Computed values

[r²SCAN] Ti2MoAl3 [Cmmm], (100) surface, 8.1 Å film: work function Φ = 4.19 eV
[HISS] Tl2MnCl2Br4 [I4/mmm], (101) slab, 5.7-Å-thick slab: computed band gap E_g = 1.53 eV
[GGA-PBEsol] CsRbAu2 [Amm2], (110) slab, 12.1-Å-thick slab: computed band gap E_g = 0.42 eV
[HSE06] PbClBr [Pnma]: volume = 28.9 Å³/atom
[SevenNet-0 (machine-learned potential)] Fe3Pt4Ni4 [Immm] (remark: doubtful: it relaxed to a cell whose proportions differ from the given one's by over 8%): compression modulus = 159 GPa
[r²SCAN+SOC] Y4CuIn [P2_1/m]: D(E) averaged from about 0.4 eV below to about 0.4 eV above E_F = 0.870 states/eV per atom
[GGA-PBEsol] UFe6Ge6 [P6/mmm] (remark: doubtful): spin polarisation of the electronic states near the Fermi level = -9.74 %
[HSE06] LaCuO3 [P2_1/c], (001) slab, 12.5-Å-thick slab: computed smallest valence-to-conduction band gap at the same k-point = 2.735 eV
[GGA-PBEsol] PbSnSeTe [R-3m], antimony-on-tellurium substitution (next to 6 Pb), 1 in every 8 substituted (remark: doubtful): energy of substitution = 1.02 eV
[r²SCAN] Ba3Cu2O5, film with its surfaces parallel to the (010) planes, ca. 8 Å thick, in the ordered crystal's own setting, outermost Ba sites occupied by Ca: net magnetic moment μ = 0.10 μB per atom
[GGA-PBEsol] CoPt3 [Pmmm], (110) slab, 4.4-Å-thick slab: largest atomic spin magnetic moment = 2.100 μB
[TM] YRhAu2 [P4/mmm], neutral boron in an interstitial position, 32-atom host supercell (remark: doubtful): D(E) averaged from about 0.4 eV below to about 0.4 eV above E_F = 0.356 states/eV per atom
[LDA] I [C2], neutral I vacancy (site 1 of 4), 24-atom cell: total magnetization of the cell = 0.960 μB, largest atomic spin magnetic moment = 0.191 μB
[r²SCAN] VMo6 [R-3m]: volume = 15.3 Å³/atom
[GGA-PBEsol] Sr2Ta2O7 [C2/m], (110) slab, 11.2-Å-thick slab: electron affinity = 2.05 eV
[HSE06] NaLi2AsO4 [Pmn2_1], (010) slab, 10.4-Å-thick slab: computed smallest valence-to-conduction band gap at the same k-point = 5.876 eV
[WC] Sc3Au2Cu [P-3m1], Hf substituting for Sc (next to 4 Au and 4 Cu), 16.7% Hf: D(E) averaged from about 0.4 eV below to about 0.4 eV above E_F = 0.889 states/eV per atom
[r²SCAN] zinc-blende CdS [F-43m], Cr substituting for Cd, 1 in 16: cell parameter a = 5.857 Å, average distance from the impurity site to the 4 nearest atoms = 2.410 Å, relative change in mean atomic volume = -1.075 %
[r²SCAN] Ba5AuAg4 [P4/mmm], (110) slab, 8.5-Å-thick slab: work function Φ = 2.41 eV
[GGA-PBEsol] La2Pt2SbP [P3m1] (remark: without LO-TO splitting): highest optical phonon frequency at Γ = 222 1/cm
[r²SCAN+rVV10] chalcopyrite ZnGeP2, nickel-on-zinc substitution, 1 in every 8 substituted (remark: doubtful: the moment doesn't fit the electron count, so bands are partly filled on this k-mesh): computed maximum gap around the Fermi energy = 0.828 eV, computed electronic gap between occupied and empty levels = 0.000 eV; vs observed: undoped ZnGeP2 (chalcopyrite, I-42d): band gap 2.2 eV (298 K)
[GGA-PBEsol] Cs2NiBr5 [I4mm], (100) slab, 7.5-Å-thick slab: surface energy per unit area = 0.12 J/m²
[SCAN] Mg2SeTe [R-3m]: computed smallest valence-to-conduction band gap at the same k-point = 1.865 eV
[GGA-PBEsol] CaMgF4, film with its surfaces parallel to the (001) planes, ca. 8 Å thick, in the ordered crystal's own setting, outermost F sites occupied by Br: electron affinity = 2.54 eV
[PBEsol+DMFT] MoRu4Al3 [P4/mmm]: largest lasting magnetic moment of any d shell in the paramagnetic regime = 0.049 μB, largest unscreened (instantaneous) d-shell local moment = 1.697 μB
[HSE06] Y2Ta2C3 [P-1]: D(E) averaged from about 0.4 eV below to about 0.4 eV above E_F = 0.312 states/eV per atom
[HSE06] InSb5Se4Te5, nanosheet (remark: doubtful): valence band maximum below the vacuum level = 5.32 eV
[HSE06] BaSrRu2O6 [Imm2]: computed band gap E_g = 0.00 eV
[rev-vdW-DF2] SbP3S6 [Pmc2_1]: formation energy from the elements = -0.18 eV per atom
[PBEsol+D3] RbKZn2P2 [P-3m1]: electron band mass = 0.13 m_0
[HSE06] RbCdGeAs2 [P-1], (110) slab, 12.5-Å-thick slab: mean NN distance = 2.697 Å, separation of the film's two opposite outermost atomic planes = 10.83 Å, minimum nearest-neighbour distance = 2.436 Å
[PBEsol+D3(BJ)] Ba4As2Se [Fd-3m]: formation energy from the elements = -1.30 eV per atom